revPBE gives monoclinic Pt6NiPdSi8 (#6) a density of electronic states g(E) within roughly 0.4 eV on either side of the Fermi level of 0.270 states/eV per atom.

DFT-r2SCAN gives a neutral aluminum vacancy (next to 8 Al and 4 Ti) in tetragonal TiTaAl6 (#123) (32 atoms per supercell) a density of electronic states g(E) within roughly 0.4 eV on either side of the Fermi level of 0.391 states/eV per atom.

DFT (LDA) gives MgCu2-type ZrV2 a density of electronic states g(E) within roughly 0.4 eV on either side of the Fermi level of 1.676 states/eV per atom.

DFT (LDA) predicts that lanthanum at the yttrium position in B2 MgY (site fraction 1/16) has a density of electronic states g(E) within roughly 0.4 eV on either side of the Fermi level of 1.041 states/eV per atom.

rev-vdW-DF2 gives monoclinic Pt3S2Se4 (#12) a density of electronic states g(E) within roughly 0.4 eV on either side of the Fermi level of 0.247 states/eV per atom.

GFN1-xTB (tight binding) gives boron at the carbon position (site 3 of 5) in trigonal TaSi4C5 (#156) (site fraction 1/20) a density of electronic states g(E) within roughly 0.4 eV on either side of the Fermi level of 0.228 states/eV per atom.

r²SCAN+D3(BJ) predicts that a neutral sulfur antisite on the molybdenum site in trigonal NbMoS2Se2 (#156) (24 atoms per supercell) (remark: doubtful) has a density of electronic states g(E) within roughly 0.4 eV on either side of the Fermi level of 0.534 states/eV per atom.

DFT-PBE gives nickel at the cobalt position in L21 TiCo2Sn (Ni doping level: 25%) a density of electronic states g(E) within roughly 0.4 eV on either side of the Fermi level of 0.686 states/eV per atom, a total spin moment ms of the cell of 2.761 μB and a largest single-site spin moment (m_max) of 1.092 μB.

WC predicts that HfScN2 (P4/mmm) has a density of electronic states g(E) within roughly 0.4 eV on either side of the Fermi level of 0.210 states/eV per atom.

DFT-PBE predicts that a neutral B vacancy in Mo3B2 (P4/mbm) (30-atom cell) has a density of electronic states g(E) within roughly 0.4 eV on either side of the Fermi level of 0.535 states/eV per atom.

DFT-PBEsol predicts that orthorhombic Hf2Zr2TaNbN6 (#38) has a density of electronic states g(E) within roughly 0.4 eV on either side of the Fermi level of 0.344 states/eV per atom and a mixing energy relative to HfZrNbN3 and HfZrTaN3 in the I4mm structure of -1.327 meV per atom.

DFT-PBEsol predicts that aluminum at the gallium position in tetragonal KIn2Ga2 (#139) (Al doping level: 10%) has a density of electronic states g(E) within roughly 0.4 eV on either side of the Fermi level of 0.308 states/eV per atom.

DFT-r2SCAN gives orthorhombic MnFe2Co2 (#44) a density of electronic states g(E) within roughly 0.4 eV on either side of the Fermi level of 0.983 states/eV per atom, a spin polarization near the Fermi level of -39.32 % and a largest single-site spin moment (m_max) of 2.961 μB.

DFT-PBE predicts that hexagonal ordered W0.5Mo0.5Si (#187) has a density of electronic states g(E) within roughly 0.4 eV on either side of the Fermi level of 0.384 states/eV per atom.

DFT (LDA) gives carbon at the nitrogen position (site 3 of 3) in rhombohedral ordered Hf0.8Ti0.2N (#166) (C doping level: 20%) a density of electronic states g(E) within roughly 0.4 eV on either side of the Fermi level of 0.304 states/eV per atom.

SCAN predicts that hexagonal LuYIr6C4 (#191) has a density of electronic states g(E) within roughly 0.4 eV on either side of the Fermi level of 0.402 states/eV per atom.

DFT-r2SCAN predicts that arsenic at the sulfur position (next to 3 V) in trigonal ScVS2Se2 (#156) (site fraction 1/8) has a density of electronic states g(E) within roughly 0.4 eV on either side of the Fermi level of 0.477 states/eV per atom.

DFT-PBEsol predicts that orthorhombic Au2Ag7InSn2 (#38) has a density of electronic states g(E) within roughly 0.4 eV on either side of the Fermi level of 0.287 states/eV per atom and a mixing energy relative to Au2Ag7Sn3 and Au2Ag7In3 in the Amm2 structure of 4.941 meV per atom.

DFT-PBE gives tetragonal HfNbCN (#123) a density of electronic states g(E) within roughly 0.4 eV on either side of the Fermi level of 0.365 states/eV per atom.

DFT (LDA) predicts that Nb8C5N (Cmmm) has a density of electronic states g(E) within roughly 0.4 eV on either side of the Fermi level of 0.419 states/eV per atom and a mixing energy relative to Nb4N3 and Nb4C3 in the I4/mmm structure of 3.119 meV per atom.

DFT-PBEsol predicts that Pd substituting for Ni (next to 2 Ge, 4 Ni and 4 Si) in PtNi3GeSi3 (Pm) (16.7% Pd) has a density of electronic states g(E) within roughly 0.4 eV on either side of the Fermi level of 0.294 states/eV per atom.

DFT-PBE predicts that TiIrO4 (Pmmm) has a density of electronic states g(E) within roughly 0.4 eV on either side of the Fermi level of 0.267 states/eV per atom.

DFT-PBEsol gives HfRu (Cmmm) (under -2% of biaxial strain in the (110) plane) a density of electronic states g(E) within roughly 0.4 eV on either side of the Fermi level of 0.250 states/eV per atom.

DFT (LDA) predicts that aluminum at the silicon position (site 1 of 4) in tetragonal Ca3LaSi8 (#115) (Al doping level: 6.25%) has a density of electronic states g(E) within roughly 0.4 eV on either side of the Fermi level of 0.322 states/eV per atom.

rVV10 gives V2Sn2S6TeSe (P3m1) a density of electronic states g(E) within roughly 0.4 eV on either side of the Fermi level of 0.443 states/eV per atom, a spin polarization near the Fermi level of 74.35 % and a largest single-site spin moment (m_max) of 1.139 μB.

DFT-PBE predicts that a neutral Te vacancy (next to 2 Sn and 1 Zr) in a sheet of ZrSnTe4 (36-atom cell) has a density of electronic states g(E) within roughly 0.4 eV on either side of the Fermi level of 0.401 states/eV per atom.

DFT (LDA) predicts that Al substituting for Au in CoAuCuIn (F-43m) (12.5% Al) has a density of electronic states g(E) within roughly 0.4 eV on either side of the Fermi level of 0.708 states/eV per atom.

DFT-PBEsol gives L10 NiFe (P4/mmm) (under +0.75% of biaxial strain in the (001) plane) a density of electronic states g(E) within roughly 0.4 eV on either side of the Fermi level of 0.795 states/eV per atom, a spin polarization near the Fermi level of -37.28 % and a largest single-site spin moment (m_max) of 2.596 μB. Experiment gives unstrained Fe0.5Ni0.5 (alloy, Fm-3m) an ordered moment of 2.54 μB (single crystal, for Fe, 300 K, disordered, neutron scattering).

LAK predicts that a neutral nitrogen interstitial in trigonal Ta6C2N (#149) (27 atoms per supercell) has a density of electronic states g(E) within roughly 0.4 eV on either side of the Fermi level of 0.340 states/eV per atom.

PW91 gives B2 RuSi a density of electronic states g(E) within roughly 0.4 eV on either side of the Fermi level of 0.147 states/eV per atom.

RPBE gives tetragonal Al2CoRu (#123) (remark: doubtful) a density of electronic states g(E) within roughly 0.4 eV on either side of the Fermi level of 0.591 states/eV per atom.

DFT-r2SCAN predicts that orthorhombic Nb3CN2 (#38) (remark: doubtful: the average over energy may be far from the value at the Fermi level itself, and can even change the other way) has a density of electronic states g(E) within roughly 0.4 eV on either side of the Fermi level of 0.398 states/eV per atom.